Formula & Case & Method & Remark & Result \\
\hline
clean (0001) surface of ruthenium & O atom (bonded to C and Ti, and to Ru of the surface; one of 3 alike) of intact adsorbed Ti(OiPr)4, coverage 0.63 × 10¹⁴ cm⁻² & PBEsol ΔSCF on r2SCAN+rVV10 geometries & its lab check passed, but had no case like this & O 1s binding energy (referenced to the Fermi level, calibrated to one measured line) 531.73 eV \\
α-cristobalite SiO2(101) with 4.9 OCH3 per nm² & surface O atom (bonded to Si, and to Si of the adsorbate; 0.8 Å below the adsorbate-free surface's top heavy atom) beside reacted SiMe3(NMe2) (split into C3H9Si (on O) and C3H9N (with CH3 from the slab, with no bond to the surface)), coverage 0.61 per nm² & HSE06 ΔSCF on r2SCAN+rVV10 geometries & its lab check passed, but had no case like this; other products may be lower & O 1s core ionization energy (relative to the vacuum level of the surface with no adsorbate, calibrated using one experimental peak) 536.41 eV; O 1s binding energy shift relative to the substrate peak -0.39 eV \\
clean GaAs(110) & O atom (bonded to H and O, and to Ga of the surface) of intact adsorbed H2O2, coverage 0.74 × 10¹⁴ cm⁻² & HSE06 ΔSCF on r2SCAN+rVV10 geometries & its lab check passed, but had no case like this; at best metastable, as a reacted form is lower; less sure, as electrons probably drifted into a level that the hole pulls down & O 1s core ionization energy (relative to the vacuum level of the surface with no adsorbate, calibrated using one experimental peak) 539.06 eV \\
amorphous HfO$_2$ with a surface OH density of 6.7 nm⁻² & surface O atom (bonded to Hf, and to W of the adsorbate; 1.1 Å below the adsorbate-free surface's top heavy atom) beside intact adsorbed WCl6, coverage 0.84 × 10¹⁴ cm⁻² & r2SCAN ΔSCF on r2SCAN+rVV10 geometries & its lab check passed, but had no case like this; one small patch, and a learned potential made the glass; at best metastable, as a reacted form is lower; a bond of the surface opens & O 1s core ionization energy (relative to the vacuum level of the surface with no adsorbate, calibrated using one experimental peak) 535.49 eV; O 1s binding energy shift relative to the substrate peak 1.14 eV; O 1s core-level shift excluding final-state screening, relative to the same line of the substrate 1.60 eV; final-state component of the O 1s CLS (referenced to the substrate line) -0.46 eV \\
(110) surface of tungsten with a 2×1 superstructure of oxygen in threefold hollows at half-monolayer coverage & surface O atom (bonded to 3 W, and to Ti of the adsorbate; 0.1 Å above the adsorbate-free surface's top heavy atom; one of 2 alike) beside the adsorbed product of the step Ti(NMe2)4 → Ti(NMe2)3* + NMe2*, coverage 0.88 × 10¹⁴ cm⁻² & r2SCAN ΔSCF on r2SCAN+rVV10 geometries & its lab check passed, but had no case like this; the product may have lower forms & O 1s binding energy (referenced to the Fermi level, calibrated to one measured line) 531.03 eV \\
hydroxylated (001) surface of anatase TiO$_2$ with 4.7 terminal OH groups per nm² & O atom (in C11H19O2Ti; bonded to H and Ti, and to Ti of the surface) of the adsorbed product of the step O-Ti(C5Me5)(OMe)2* + H2O → O-Ti(C5Me5)(OH)(OMe)* + MeOH (earlier: Ti(C5Me5)(OMe)3 binds at O-H and loses OMe as MeOH), coverage 0.78 × 10¹⁴ cm⁻² & HSE06 ΔSCF on r2SCAN+rVV10 geometries & its lab check passed, but had no case like this; the real surface's full reconstruction is left out; the product may have lower forms & O 1s core ionization energy (relative to the vacuum level of the surface with no adsorbate, calibrated using one experimental peak) 537.64 eV; O 1s binding energy shift relative to the substrate peak 1.89 eV \\
clean β-Si$_3$N$_4$(0001) surface & O atom (bonded to H and C; donating an H bond to N) of intact adsorbed HCOOH, coverage 0.67 × 10¹⁴ cm⁻² & HSE06 ΔSCF on r2SCAN+rVV10 geometries & its lab check passed, but had no case like this; the surface is metastable, as it has a lower form; at best metastable, as a reacted form is lower & O 1s core ionization energy (relative to the vacuum level of the surface with no adsorbate, calibrated using one experimental peak) 537.96 eV \\
hydroxylated (-111) surface of monoclinic ZrO$_2$ with 4.5 bridging OH groups per nm² & surface O atom (bonded to H and Zr, and to Si of the adsorbate; 0.1 Å above the adsorbate-free surface's top heavy atom) beside intact adsorbed SiH2I2, coverage 0.75 × 10¹⁴ cm⁻² & HSE06 ΔSCF on r2SCAN+rVV10 geometries & its lab check passed, but had no case like this; at best metastable, as a reacted form is lower; a bond of the surface opens & O 1s core ionization energy (relative to the vacuum level of the surface with no adsorbate, calibrated using one experimental peak) 536.84 eV; O 1s binding energy shift relative to the substrate peak 2.20 eV \\
Mo(110)/a-Al$_2$O$_3$/Mo(110) stack with 6.2 extra O atoms per nm² & O atom (bonded to 3 Mo at 2.07 to 2.18 Å; 3.3 Å from the defect's centre; 1.3 Å outside the electrode's outer plane) at Ti on Al's site (2.3 Å into the amorphous Al2O3 from the electrode's outer plane) in a stack & LAK ΔSCF on r2SCAN geometries & atoms' shifts narrowly missed their lab check; one small model of the interface; the stack has a lower, rebuilt form; includes a wider rearrangement of the stack; atoms move off their sites; the oxide's binding energies are probably too high & O 1s BE (vs. E$_F$, calibrated to one measured line) 530.19 eV \\
clean Cu$_2$O(111) & surface O atom (bonded to H and 3 Cu; 0.3 Å below the adsorbate-free surface's top heavy atom) beside reacted hexafluoroacetylacetone (enol) (split into C5HF6O2 (on Cu) and H (on O)), coverage 0.81 × 10¹⁴ cm⁻² & r2SCAN ΔSCF on r2SCAN+rVV10 geometries & its lab check passed, but had no case like this; another termination may be more stable; the surface is metastable, as it has a lower form; includes a rearrangement of the slab; other products may be lower & O 1s core ionization energy (relative to the vacuum level of the surface with no adsorbate, calibrated using one experimental peak) 537.84 eV; O 1s binding energy shift relative to the substrate peak 2.10 eV; O 1s core-level shift excluding final-state screening, relative to the same line of the substrate 0.96 eV; final-state component of the O 1s CLS (referenced to the substrate line) 1.14 eV \\
clean (111) surface of platinum & O atom (in CO; bonded to C) of the adsorbed product of the step W(CO)6 → W(CO)5* + CO*, coverage 0.94 × 10¹⁴ cm⁻² & r2SCAN ΔSCF on r2SCAN+rVV10 geometries & its lab check passed, but had no case like this; the program warned about the relaxation's electronic state; the product may have lower forms & O 1s binding energy (referenced to the Fermi level, calibrated to one measured line) 530.29 eV \\
monoclinic HfO2(010) between TiN(001) electrodes & added O atom (bonded to 6 Ti at 2.18 to 2.21 Å; 4.2 Å into the electrode from the electrode's outer plane) at O on N's site (4.2 Å into the electrode from the electrode's outer plane) in a stack & r2SCAN ΔSCF & atoms' shifts narrowly missed their lab check; one small model of the interface; the stack has a lower, rebuilt form & O 1s BE (vs. E$_F$, calibrated to one measured line) 531.34 eV \\
clean (0001)-oriented α-Al$_2$O$_3$ surface & surface O atom (bonded to 2 Al, and to B of the adsorbate; 0.3 Å above the adsorbate-free surface's top heavy atom) beside the adsorbed product of the step BCl3 → BCl2* + Cl*, coverage 0.73 × 10¹⁴ cm⁻² & HSE06 ΔSCF on r2SCAN+rVV10 geometries & its lab check passed, but had no case like this; the product may have lower forms & O 1s core ionization energy (relative to the vacuum level of the surface with no adsorbate, calibrated using one experimental peak) 538.56 eV; O 1s binding energy shift relative to the substrate peak 3.32 eV \\
hydroxylated wurtzite ZnO(0001), with 5.6 bridging OH per nm² & O atom (in C2H5O; bonded to C, and to 3 Zn of the surface) of the adsorbed product of the step OH* + EtOH → OEt* + H2O, coverage 0.92 per nm² & r2SCAN ΔSCF on r2SCAN+rVV10 geometries & the slab has an unscreened polarization field; the slab's own field lowers the top's lines by roughly 0.2 eV against the substrate's; the product may have lower forms & O 1s core ionization energy (relative to the vacuum level of the surface with no adsorbate, calibrated using one experimental peak) 534.25 eV; O 1s binding energy shift relative to the substrate peak 0.97 eV; O 1s core-level shift excluding final-state screening, relative to the same line of the substrate 0.32 eV \\
La$_2$O$_3$(0001) (hexagonal, hydroxylated, 10.0 OH/nm²) & surface O atom (bonded to H and 3 La; donating an H bond to O; 0.8 Å below the adsorbate-free surface's top heavy atom) beside reacted HCOOH (split into CHO2 (on La) and H (on O)), coverage 0.83 × 10¹⁴ cm⁻² & PBEsol ΔSCF on r2SCAN+rVV10 geometries & its lab check passed, but had no case like this; one of several forms of this termination; the surface is metastable, as it has a lower form; other products may be lower; a little less sure, as it converged slowly & O 1s core ionization energy (relative to the vacuum level of the surface with no adsorbate, calibrated using one experimental peak) 533.91 eV \\
clean (110) surface of molybdenum & O atom (bonded to C and Ru) of intact adsorbed Ru(acac)3, coverage 0.65 × 10¹⁴ cm⁻² & PBEsol ΔSCF on r2SCAN+rVV10 geometries & its lab check passed, but had no case like this; partly dissociated, with a bond stretched by over 18%; at best metastable, as a reacted form is lower; a charge-transfer final state, so the main line may lie higher & O 1s binding energy (referenced to the Fermi level, calibrated to one measured line) 531.55 eV \\